DFT results

am-InGaZnO<sub>4</sub>, O atom (bonded to 1 In, 1 Ga and 2 Zn; 2.68 Å from the defect) at interstitial H (charge -1; as H on metal; nearest metals Zn at 1.7 Å, In at 1.8 Å, Ga at 2.9 Å, Zn at 3.0 Å and In at 3.2 Å) | LAK on r2SCAN geometries (remark: such values missed their lab check; a learned potential made the glass; usually not the lowest form at this charge; includes a lasting rearrangement of the glass) | quadrupole coupling C_Q of ¹⁷O: 1.52 MHz
H-passivated Si(110), reaction GeCl2(g) + H* → GeHCl2* (insertion in a surface bond) at a surface Si atom, 1.25 nm² cell | RPBE//r2SCAN+rVV10 (remark: not checked against measurements) | activation barrier (from the adsorbed state): 1.45 eV | transition-state energy (relative to the separated reactants): 1.54 eV | reverse barrier: 1.52 eV | overall barrier (largest rise from any state to a later one): 1.54 eV
interstitial H near the interface of nitrided SiO2 on the polar faces of 4H-SiC, 1.1 Å into the amorphous SiO2 from interface 1, the Si face, (0001), of 4H-SiC against nitrided SiO2, bonded to 1 C at charge +2, bonded to 1 Si at charge -1 | HSE06 (remark: one site in one model; this method missed its lab check) | transition level above valence band of 4H-SiC (+1/0): 1.81 eV | transition level below conduction band of 4H-SiC (+1/0): 1.32 eV | transition level above valence band of amorphous SiO2 (+1/0): 4.36 eV | transition level below conduction band of amorphous SiO2 (+1/0): 3.11 eV | transition level above valence band of 4H-SiC (0/-1): 2.16 eV | transition level below conduction band of 4H-SiC (0/-1): 0.98 eV
lead zirconate titanate 50/50 (No. 160), Si<sub>Pb</sub>, on the 3a site with 9 O neighbours at a mean 2.77 Å | HSE06 | distance from the Si atom to its nearest neighbour, O (charge +2): 1.61 Å | displacement of the Si atom from the lattice site (charge +2): 1.13 Å | distance from the Si atom to its nearest neighbour, O (charge 0): 1.77 Å | displacement of the Si atom from the lattice site (charge 0): 0.71 Å
(010) 180° domain wall in orthorhombic Pca21 Hf<sub>0.5</sub>Zr<sub>0.5</sub>O<sub>2</sub>, with the tetragonal pattern kept and the polar layers shifted by half a cell, cations ordered in planes that alternate along c, at +2% biaxial strain across the polar axis | r2SCAN (remark: not checked against measurements) | wall energy: 222.1 mJ/m² | barrier for the whole wall to move one step (with oxygen staying in its cation tetrahedron): 13.6 mJ/m² | change in polarization across the wall (with oxygen staying in its cation tetrahedron): 86.3 μC/cm²
gallium monoarsenide (No. 216), germanium on an arsenic site at an antiphase domain boundary lying on (110), after sliding sideways from the ideal structure, charge -1 | HSE06 on r2SCAN geometries (VASP) (remark: not checked against measurements) | segregation energy (on the site nearest the fault plane, negative if bound): -0.364 eV
single H adatom on the adsorbate-free Ti-terminated TiN(111) face | RPBE (remark: not checked against measurements; the slab's magnetism may be an artefact) | adsorption energy from the free atom (negative if bound): -3.447 eV
a free-standing (-111) film of 6 cation layers cut from monoclinic (P21/c) HfO2, bare, doped with 2 Gd for Hf and 1 O vacancy per 44 Å² cell, dopants in the outermost cation layer | PBEsol on r2SCAN+rVV10 geometries (remark: the same calculation in r2SCAN+rVV10 missed its lab check) | segregation energy from the film's middle (negative if favorable): -1.181 eV per Gd
the reaction Mo((CH3)3CN)* → Mo* + (CH3)3CN* on Mo/Si-terminated tetragonal MoSi2(110) | harmonic transition-state theory on optB88-vdW//rev-vdW-DF2 (remark: the same calculation in rev-vdW-DF2 missed its lab check on barriers; the saddle is mainly another motion than the bond's breaking) | log10 of the forward rate constant in s⁻¹ (200 °C): 8.6 | log10 of the forward rate constant in s⁻¹ (300 °C): 9.1 | log10 of the forward rate constant in s⁻¹ (400 °C): 9.5 | log10 of the backward rate constant in s⁻¹ (300 °C, per site at unit coverages): 7.6
the gas-phase reaction GaEt3 → GaHEt2 + C2H4 | transition-state theory on ωB97M-V//PBE0-D3(BJ) (remark: not checked against measurements) | log10 of the high-pressure rate constant in s⁻¹ (200 °C): -3.5 | log10 of the high-pressure rate constant in s⁻¹ (300 °C): -0.6 | log10 of the high-pressure rate constant in s⁻¹ (400 °C): 1.4
gas-phase ion-pair formation e⁻ + IrMeF3 → IrF3⁻ + CH3⁺ + e⁻ | r2SCAN-D4//ωB97X-D3(BJ) (remark: not checked against measurements; a ground state's spin is unsure) | thermochemical threshold energy at 0 K: 9.69 eV
amorphous In-Ga-Zn-O (In:Ga:Zn = 1:2:1), O atom (neighbours In at 2.05 Å (which has 6 O), In at 2.10 Å (5 O), In at 2.19 Å (6 O), In at 2.28 Å (5 O)), defect-free, quenched sample 3, 1 eV broadening, energy scale calibrated to ZnO's measured peak | r2SCAN with a full core hole (remark: not checked against measurements; a learned potential made the glass) | peak cross-section of the O K-edge absorption (1st of 3 peaks): 1.23 Mb | peak cross-section of the O K-edge absorption (2nd of 3 peaks): 0.68 Mb | peak cross-section of the O K-edge absorption (3rd of 3 peaks): 0.72 Mb
alpha-Al2O3 (R-3c), C on O's site next to interstitial H, charge 0, spin 1/2, about C1 symmetry, nucleus: O with 4 Al at 1.86 to 1.99 Å, 2.81 Å from the atom with the most spin | DD-PBE0 on HSE06 geometries | isotropic ¹⁷O hyperfine coupling a: -17.2 MHz | axial ¹⁷O hyperfine coupling b (A∥ = a + 2b): -5.53 MHz | quadrupole coupling eQVzz/h of ¹⁷O: 2.41 MHz | net spin on the atom (in its Voronoi cell): 0.032 electrons
H* + NbCl<sub>5</sub>* → HCl* + NbCl<sub>4</sub>* on Si-terminated NbSi<sub>2</sub>(10-12) | r2SCAN+rVV10//rev-vdW-DF2 (remark: the same calculation in rev-vdW-DF2 missed its lab check; a lower path, on which other bonds change too, may exist) | activation barrier from the separately adsorbed reactants: 2.29 eV
methylated amorphous SiO<sub>2</sub> with 2.8 × 10¹⁴ Si-CH<sub>3</sub>/cm² and 1.4 × 10¹⁴ OH/cm² (SiOCH model), reaction O-[C3H9Si]* + TaCl5 → O-TaCl4* + [C3H9Si]Cl at a full inhibitor layer of (dimethylamino)trimethylsilane (bound by SiMe3(NMe2) + H* → SiC3H9* + C2H7N; 0.7 per nm²), 1.45 nm² cell, gas at 10 Pa | transition-state theory on HSE06-D3(BJ)//r2SCAN+rVV10 (remark: not checked against measurements; one patch of a glass that a learned potential made; the slab may have a lower form; with estimated vibrations) | log10 of the net rate per site in s⁻¹, ignoring competing reactions (250 °C): -12.2 | log10 of the net rate per site in s⁻¹, ignoring competing reactions (400 °C): -9.6 | log10 of the net rate per site in s⁻¹, ignoring competing reactions (550 °C): -8.0
the gas-phase dissociation B(SiH3) → B + SiH3 | CCSD(T)//ωB97X-D3(BJ) (remark: not checked against measurements; a structure keeps a stray imaginary mode) | bond dissociation energy at 0 K: 2.52 eV